First-principles data

formula, space group, system, method, remark, result
tantalum-doped SnO2 (space group P42/mnm) with 6.25% of the tin substituted (1.7×10²¹ dopant atoms/cm³), -, "periodic charge-neutral doping, pristine r2SCAN lattice constants, SOC not included", HSE06 on r2SCAN geometries, this method missed its lab check, calculated ΔE_g on doping (host-like band edges) 0.029 eV
reaction Mo(CH2CHCH2)Cp(CO)2* + O* → Mo(CH2CCH2)Cp(CO)2* + OH* on Mo(321), -, -, rev-vdW-DF2, this method puts whole depositions too far uphill, reaction energy for separately adsorbed reactants and products 0.28 eV
the gas-phase dissociative electron attachment e⁻ + GeO(OH) → Ge(OH) + O⁻, -, -, PBE0-D3(BJ)//ωB97X-D3(BJ), not checked against measurements, thermodynamic threshold energy at 0 K 2.70 eV
"Gd-substituted SrTiO3 perovskite (2 Gd replacing Sr, 1 Sr vacancy, 8-f.u. cell)", -, "lowest arrangement found, stress-free, space group Pmm2, pseudocubic axes a ≤ b ≤ c", PBEsol, "not checked against measurements; the cell is polar, so this may be a frozen ferroelectric's response; omits the quantum motion that keeps real SrTiO3 non-polar; includes local shifts around the defects", formal-charge ionic polarization 39.9 μC/cm²
one Ne atom on free-standing pristine hexagonal bilayer SiO2, -, -, rev-vdW-DF2 on r2SCAN+rVV10 geometries, "r2SCAN+rVV10 missed its lab check on the few such cases measured; partly strain, at r2SCAN+rVV10's lattice constant", relative energy of the membrane-crossing TS (free gas + sheet = 0) 0.254 eV; energy barrier E_b for crossing the membrane from the physisorption well 0.296 eV; barrier E_b from the well in the pore to the highest-energy point of the transit 0.324 eV
amorphous InGaZnO4 (cooled at 270 K/ps), -, "H atom (neighbours Zn at 1.80 Å (which has 3 O), Ga at 1.84 Å (4 O), In at 2.13 Å (5 O); nearest O at 2.54 and 2.66 Å) at an O vacancy holding one H (charge +1; as H on metal; the missing O was bonded to 1 In, 1 Ga and 1 Zn; nearest metals Ga at 1.8 Å, Zn at 1.9 Å, In at 2.2 Å, Zn at 3.2 Å and Ga at 3.2 Å)", LAK on r2SCAN geometries, "such values missed their lab check, which had only other elements; a learned potential made the glass", ²H quadrupole coupling constant C_Q -0.038 MHz; η (EFG) 0.59
InAs (space group F-43m) doped with 5.6×10²⁰ cm⁻³ C occupying 3.12% of the As sublattice, -, "non-SOC calculation, ordered array of charge-neutral dopants, undoped r2SCAN+rVV10 cell parameters", HSE06 on r2SCAN geometries, this method missed its lab check, calculated ΔE_g on doping (host-like band edges) -0.104 eV
Ge, -, "substitutional aluminum impurity complexed with interstitial fluorine (Al_Ge–F_i), at the measured lattice, charge 0, atom: Ge with 1 Al at 2.42 Å and 3 Ge at 2.43 to 2.44 Å, 2.4 Å from the defect", HSE06 ΔSCF on r2SCAN geometries, such values missed their lab check; one k-point can split like atoms by about 0.3 eV, Ge 2p core-level binding energy shift from the defect-free crystal -0.43 eV
beta-Si3N4, "P63/m, hexagonal", "carbon atom occupying a nitrogen lattice site (CN), N site with 3 Si ligands, mean bond length 1.73 Å, net spin moment 1 μB when the charge is 0 and 0 μB when it is -1, metastable geometry at charge -1", r2SCAN, such energies were too low in their lab check, "vertical emission energy for radiative capture of an electron by the defect in charge state 0 2.23 eV; vertical electron photoionization energy of the defect in charge state -1 3.85 eV; vertical optical emission energy, defect to valence band, charge -1 before capture 1.14 eV; E_opt (vertical), hole photoionization to the valence band from charge 0 2.76 eV"
2H-WSe2, P63/mmc, "O on Se's site next to a vacancy of Se, 2H polytype, at the measured lattice, charge 0, atom: O with 3 W at 2.05 Å, part of the defect", r2SCAN ΔSCF, such values missed their lab check, O 1s binding energy minus that of oxygen substituting for selenium in charge state 0 -0.01 eV; initial-state contribution to the O 1s core-level shift relative to substitutional O on the Se site in charge state 0 -0.02 eV; final-state screening term in ΔE_B(O 1s) relative to O_Se(q = 0) 0.01 eV
"AlN (wurtzite), In content 8.33% of cation sites", -, "(0001) layer under equibiaxial strain of +2%, one Al44In4N48 special quasi-random cell, domain-wall-free polarity inversion through the h-BN-like layered structure", PBEsol, not checked against measurements, "ΔE_sw (switching barrier) 294.2 meV per formula unit; ΔE between final and initial polarization states, E_final − E_initial, with dopants kept on their original sites 0.0 meV per formula unit; switched charge density along c divided by two (P_s) 122.2 μC/cm²"
"TS(TiCl4 + Si2H6 → Ti(SiH3)Cl3 + SiH3Cl, gas-phase silylation)", -, singlet reaction channel, ωB97X-D3(BJ), -, absolute frequency of the imaginary mode 301 cm^-1; bond length d_Ti–Si of the additional bond between the two reacting species 3.10 Å; MBO(Ti–Si) for the additional bond between reactants 1 and 2 0.20; Hirshfeld charge of the first reactant fragment -0.13 e
gas-phase ion-pair dissociation e⁻ + GaCl3(OH2) → GaCl2(OH2)⁺ + Cl⁻ + e⁻, -, -, CCSD(T)//ωB97X-D3(BJ), not checked against measurements, thermodynamic threshold energy at 0 K 7.79 eV
Si(OEt)4 adsorbed on α-cristobalite SiO2(101) with 4.9 Si-CH3 per nm², -, "non-dissociative adsorption, θ = 0.61 nm⁻²", rev-vdW-DF2//r2SCAN+rVV10, not checked against measurements, adsorption energy (negative if bound) -0.53 eV
monoclinic Ga2O3, -, "chromium atom occupying a gallium lattice site (CrGa), charge 0, spin 3/2, on the Ga site with 6 O at a mean 2.00 Å, about Cs symmetry, nucleus: Ga with 4 O at 1.83 to 1.87 Å, 3.35 Å from the atom with the most spin, mean of 2 alike", HSE06, -, C_Q(⁶⁹Ga) 15.2 MHz; quadrupole asymmetry parameter 0.77; spin-up minus spin-down electron count in the atom's Voronoi cell 0.003 electrons; site-projected net spin of s character (PAW sphere) 0.002 electrons; p-projected spin magnetization within the atom's PAW sphere 0.002 electrons
"AlN (wurtzite), Zn content 8.33% and Si content 8.33% of cation sites", -, "(0001) film, 0% epitaxial strain, one Al40Zn4Si4N48 SQS supercell", r2SCAN+rVV10, -, "effective CN of Al 3.9; d_mean(Al), bond length 1.884 Å; effective CN of Zn 4.0; d_mean(Zn), bond length 2.011 Å; effective CN of Si 3.9; d_mean(Si), bond length 1.779 Å"